Computed values

According to HSE06 hybrid DFT, La$_{4}$Nd$_{2}$O$_{9}$ [#164] (remark: 4f levels left out) has a calculated band gap E$_{g}$ of 5.29 eV.